## Al2In3P2As3 [Cm], Ge incorporated on the In sublattice (next to 1 As and 3 P), 1 in 9
PBE results
substitution energy: 1.09 eV

## HfZrSe4 [P21/m], sheet, 2 layers
PBE+D3(BJ) results
VBM depth below vacuum: 5.45 eV